Sc5Pt2Au [Pbam] was studied in r2SCAN, where its enthalpy of formation equals -0.90 eV/atom. K₃TcH₈ [I-42m, no. 121] was studied in r2SCAN, where its enthalpy of formation equals -0.31 eV/atom.